Q: What does r²SCAN give for the actinium copper aluminum oxide Ac3Cu2AlO9 in No. 164?
A: The hole mass (in the ab plane) is 2.2 m_e and the hole mass (along c) is 1.8 m_e.

Task: estimate the r2SCAN+rVV10 result for the bismuth tin telluride BiSn4Te7 in No. 164.
Answer: resistivity times mean free path along worst axis 57.4 ×10⁻¹⁶ Ω m²